Q: What does r2SCAN+rVV10 give for the band of the rock of SiH3 bonded to Si (mixed with the motion of the slab's own bonds; Si-Cl stretch of Cl bonded to Si; 2 modes per cell) at the reacting site after the step SiH3Cl(g) → SiH3* + Cl* (at the two atoms of one dimer (bare Si and bare Si)) on otherwise H-covered Si(001)-2×1 (2.4 nm² cell) (remark: the product may have lower forms)?
A: The lowest harmonic frequency in the band is 520 cm^-1, the ω_harm (highest mode of the band) is 536 cm^-1, the harmonic wavenumber ν̃ probed by a surface-normal electric field is 536 cm^-1 and the ω_harm (E ∥ surface) is 526 cm^-1.

Q: What does r2SCAN+rVV10 give for the band of the bend of CH bonded to two C (mixed with the rock of CH3 bonded to O; the 2nd highest in wavenumber of 8 such; 2 modes per cell) at the reacting site after the step O-H* + SiPh(OMe)3 → O-SiPh(OMe)2* + MeOH on α-cristobalite SiO2(101) with 4.9 single silanols per nm² (1.6 nm² cell) (remark: such values missed their lab check in r2SCAN+rVV10; the product may have lower forms)?
A: The lowest harmonic frequency in the band is 1184 cm^-1 and the ω_harm (highest mode of the band) is 1208 cm^-1.

Q: What does r2SCAN+rVV10 give for the band of the C-H stretch of CH bonded to two C and Mo (2 modes per cell) at the reacting site after the step C5H5* → C5H4* + H* (earlier: Cp is adsorbed alone) on bare Mo(110) (1.1 nm² cell) (remark: such values missed their lab check in r2SCAN+rVV10; the product may have lower forms)?
A: The lowest harmonic frequency in the band is 3182 cm^-1 and the ω_harm (highest mode of the band) is 3198 cm^-1.

Q: What does r2SCAN+rVV10 give for the band of the rock of CH3 bonded to N (mixed with the antisymmetric deformation of CH3 bonded to N; the highest in wavenumber of 4 such; 5 modes per cell) at the reacting site after the step Ta(NMe2)5 → Ta(NMe2)4* + NMe2* on bare Ru(0001) (1.0 nm² cell) (remark: such values missed their lab check in r2SCAN+rVV10; the product may have lower forms)?
A: The lowest harmonic frequency in the band is 1209 cm^-1 and the ω_harm (highest mode of the band) is 1256 cm^-1.